First-principles data

We ran harmonic transition-state theory on rev-vdW-DF2 on SiH<sub>3</sub>CH<sub>3</sub>* dissociation to CH<sub>3</sub>* and SiH<sub>3</sub>* on the Si-terminated NbSi<sub>2</sub>(10-12) surface at a precoverage of 5.2 I nm⁻² (1.53 nm² cell) (remark: this method missed its lab check on clean surfaces' barriers; the layer rearranges into a higher form than its reference, and a lower one may exist; an adsorbed state may be short-lived; the surface itself rearranges; a lower path, on which other bonds change too, may exist) and found that its log10 of the site-normalized backward rate constant in s⁻¹ at unit coverages, 300 °C is -9.2.
When an O atom (neighbours Ga at 1.92 Å (which has 4 O), Ga at 2.00 Å (5 O), In at 2.32 Å (6 O), In at 2.34 Å (6 O); 2.5 Å from the defect) at an O vacancy (charge +2; the missing O was bonded to 3 In and 1 Ga; nearest metals In at 2.0 Å, In at 2.0 Å, Ga at 2.2 Å, In at 2.6 Å and Ga at 3.7 Å) in amorphous indium gallium oxide with an atomic In:Ga ratio of 3:1 is calculated with r2SCAN with a full core hole (remark: such values missed their lab check; a learned potential made the glass), the O K-edge NEXAFS onset shift referenced to the same atom without the defect is 0.02 eV and the O K-edge XANES centroid shift (same atom, with defect minus without) is 0.06 eV.
We ran DFT (PBEsol) on Pca2₁ ZrO<sub>2</sub> with Al on 3.12% and V on 3.12% of the cation sites (stress-free, one quasi-random Zr30AlVO64 cell) (remark: not checked against measurements) and found that its polycrystalline bulk modulus in the Hill approximation is 188 GPa and its Hill-averaged shear modulus is 90 GPa.
When a Ga atom (bonded to 4 O; 3.14 Å from the defect) at an O vacancy (charge +2; the missing O was bonded to 1 In, 1 Ga and 1 Zn; nearest metals Zn at 1.9 Å, In at 2.2 Å, Zn at 2.5 Å, Ga at 3.1 Å and Zn at 3.4 Å) in a-InGaZnO<sub>4</sub> (cooling rate 270 K/ps) is calculated with LAK on r2SCAN geometries (remark: such values missed their lab check; a learned potential made the glass; includes a lasting rearrangement of the glass), the nuclear quadrupole coupling constant C_Q of ⁷¹Ga is -21.2 MHz.
When magnesium-doped ZrO<sub>2</sub> in the polar Pca2_1 phase, Mg on 6.25% of cation sites with compensating V_O on 3.12% of O sites ((111) film at 0% biaxial strain, one quasi-random Zr30Mg2O62 cell, uniform polarization reversal with the polar and spacer layers swapping roles) is calculated with DFT (PBEsol) (remark: the same calculation in r2SCAN+rVV10 missed its lab check; real films switch at far lower fields), the E<sub>c</sub> (intrinsic, max. path slope, forward) is 6.0 MV/cm and the ideal coercive field from the steepest point of the switching energy profile, backward is 2.1 MV/cm.
When an O atom (neighbours Ga at 1.82 Å (which has 4 O), Ga at 1.94 Å (3 O), Ga at 1.96 Å (5 O); 2.8 Å from the defect) at an O vacancy (charge 0; the missing O was bonded to 3 Ga; nearest metals Ga at 1.5 Å, Ga at 1.7 Å, Ga at 2.7 Å, Zn at 3.1 Å and Zn at 3.2 Å) in amorphous gallium zinc oxide with an atomic Ga:Zn ratio of 1:1 (1 eV broadening, energy scale calibrated to ZnO's measured peak) is calculated with r2SCAN with half a core hole (remark: such values missed their lab check; a learned potential made the glass), the oxygen K-edge XAS onset (0.25 Mb cross-section threshold) is 532.61 eV, the spectral centroid E<sub>c</sub> of the oxygen K-edge absorption in the range 528 to 548 eV is 539.09 eV, the O K-edge NEXAFS peak position (1st of 3) is 535.9 eV, the O K-edge photoabsorption peak location (no. 2 of 3) is 540.2 eV and the O K-edge photoabsorption peak location (no. 3 of 3) is 546.7 eV.
When an O vacancy near the interface of orthorhombic Hf<sub>0.5</sub>Zr<sub>0.5</sub>O<sub>2</sub>(100) on amorphous Al<sub>2</sub>O<sub>3</sub> (1.3 Å into the amorphous Al2O3 from interface 1, at a site bonded to 3 Al) is calculated with TASK (remark: one site in one model; a metastable level in HSE06; includes a wider rearrangement of the stack; not converged with the cell's size; a lower structure may be missing; the same calculation in HSE06 missed its lab check), the CTL (+2/+1) relative to the o-Hf<sub>0.5</sub>Zr<sub>0.5</sub>O<sub>2</sub> VBM is 3.11 eV.
We ran BEEF-vdW on rev-vdW-DF2 geometries on an ordered monolayer of the thiol C8H18S (R-SH → RS* + ½ H2, R = octyl) on clean Cu(110) (4.46 molecules per nm², 2 per cell) (remark: not checked against measurements; without the metal adatoms that real thiolates bind; a thicker slab binds a little more weakly) and found that its reaction energy per molecule relative to the uncoated surface and gas-phase molecules (negative = favorable) is -1.52 eV.
When interstitial H in 3C-SiC [F-43m] (net spin 1 μB at charge 0 and 0 μB at charge -1, in a metastable form at charge 0) is calculated with DFT (r2SCAN) (remark: one charge is never the lowest (negative U); such values missed their lab check), the Franck–Condon shift d<sub>FC</sub> in charge state 0, from the geometry of charge state -1 is 0.45 eV, the Huang–Rhys factor in charge state 0, starting from the geometry of charge state -1 is 6.4, the energy of the effective phonon mode at charge 0, 1D configuration coordinate for the 0/-1 transition is 64 meV, the Franck–Condon shift d<sub>FC</sub> in charge state -1, from the geometry of charge state 0 is 0.44 eV, the Huang–Rhys factor in charge state -1, starting from the geometry of charge state 0 is 6.2 and the energy of the effective phonon mode at charge -1, 1D configuration coordinate for the 0/-1 transition is 65 meV.
We ran CCSD(T)//ωB97X-D3(BJ) on the formation of Si(CH<sub>3</sub>)<sub>3</sub> and CH<sub>3</sub>Cl from SiCl(CH<sub>3</sub>)<sub>3</sub> and CH<sub>3</sub> via gas-phase abstraction (remark: the same calculation in ωB97M-V missed its lab check on activation energies) and found that its activation enthalpy at 298 K relative to the separated reactants on the doublet surface is 167.9 kJ/mol.
When the reaction Hf(OH)* + F* + H2O(g) → Hf(OH)2* + HF(g) at a top Hf atom (originally bonded to 6 F) on HfF<sub>4</sub> surface with (100) orientation (1.52 nm² cell) is calculated with ωB97M-V//r2SCAN+rVV10 (remark: not checked against measurements), the energy change on ligand uptake is 0.24 eV.
When N replacing O near the interface of an amorphous HfO<sub>2</sub> layer on amorphous InGa<sub>3</sub>Zn<sub>2</sub>O<sub>8</sub> (1.5 Å into the amorphous InGa3Zn2O8 from interface 1, at a site bonded to 2 Ga + 1 Hf) is calculated with HISS (remark: one site in one model; a metastable level in HSE06; the glass itself may hold the carrier; includes a wider rearrangement of the stack; not converged with the cell's size; an unsure charge correction; the same calculation in HSE06 missed its lab check), the E<sub>t</sub> − E<sub>v</sub> (+2/+1), a-InGa<sub>3</sub>Zn<sub>2</sub>O<sub>8</sub> is 3.60 eV.